Computed values

[RPBE ΔSCF on r²SCAN+rVV10 geometries] clean (111) surface of iridium, C atom (bonded to F and 2 C, and to Ir of the surface; one of 2 alike) of intact adsorbed hexafluorobutadiene, coverage 0.98 per nm² (remark: its lab check passed, but had no case like this): C 1s binding energy (referenced to the Fermi level, calibrated to one measured line) = 285.35 eV
[HSE06 ΔSCF on r²SCAN+rVV10 geometries] bare (100)-oriented silicon surface with asymmetric dimers in a primitive (2×2) pattern, C atom (in C2H6N; bonded to 3 H and N; 1.7 Å above the adsorbate-free surface's top heavy atom) of reacted Sn(NMe2)4 (split into C6H18N3Sn (on Si) and C2H6N (on Si)), coverage 0.85 per nm² (remark: its lab check passed, but had no case like this; other products may be lower): binding energy E_b of the carbon 1s level with respect to the vacuum level of the surface without adsorbates (calibrated to one measured line) = 290.57 eV
[HSE06 ΔSCF on r²SCAN+rVV10 geometries] (101) face of alpha-cristobalite SiO2 carrying 4.9 hydroxyls per square nanometre as single silanols, C atom (bonded to 3 H and C; 1.6 Å above the adsorbate-free surface's top heavy atom; one of 2 alike) of intact adsorbed GaEt3, coverage 0.61 per nm² (remark: its lab check passed, but had no case like this): binding energy E_b of the carbon 1s level with respect to the vacuum level of the surface without adsorbates (calibrated to one measured line) = 289.39 eV
[RPBE ΔSCF on r²SCAN+rVV10 geometries] clean RuAl(110) surface, C atom (bonded to 2 H, C and Ga) of intact adsorbed GaEt3, coverage 1.00 per nm² (remark: its lab check passed, but had no case like this; partly dissociated, with a bond stretched by over 18%; at best metastable, as a reacted form is lower): C 1s binding energy (referenced to the Fermi level, calibrated to one measured line) = 283.75 eV
[r²SCAN ΔSCF on r²SCAN+rVV10 geometries] Mo(110) slab with a p(2×1) array of O adatoms in threefold-coordinated hollows (½ monolayer), C atom (bonded to 3 H and C; one of 2 alike) of intact adsorbed acetone, coverage 0.89 per nm²: C 1s binding energy (referenced to the Fermi level, calibrated to one measured line) = 285.37 eV
[RPBE ΔSCF on r²SCAN+rVV10 geometries] adsorbate-free (111) surface of CoSi2 with Si/Co/Si as its top three atomic layers, C atom (in C6H18N3Sn; bonded to 3 H and N; one of 6 alike) of reacted Sn(NMe2)4 (split into C6H18N3Sn (on Co and Si) and C2H6N (on Si)), coverage 0.91 per nm² (remark: its lab check passed, but had no case like this; other products may be lower): C 1s binding energy (referenced to the Fermi level, calibrated to one measured line) = 285.56 eV
[RPBE ΔSCF on r²SCAN+rVV10 geometries] clean (0001) surface of ruthenium, C atom (in C4H10AlO; bonded to 3 H and C; one of 2 alike) of reacted AlMe2(OiPr) (split into C4H10AlO (on Ru) and CH3 (on Ru)), coverage 0.99 per nm² (remark: its lab check passed, but had no case like this; other products may be lower; a charge-transfer final state, so the main line may lie higher): C 1s binding energy (referenced to the Fermi level, calibrated to one measured line) = 284.95 eV
[HSE06 ΔSCF on r²SCAN+rVV10 geometries] pristine (001) facet of m-HfO2, C atom (bonded to O and 2 C, and to O of the surface) of intact adsorbed acetylacetone (enol), coverage 0.95 per nm² (remark: its lab check passed, but had no case like this; the surface is metastable, as it has a lower form; at best metastable, as a reacted form is lower; a bond of the surface opens): binding energy E_b of the carbon 1s level with respect to the vacuum level of the surface without adsorbates (calibrated to one measured line) = 293.74 eV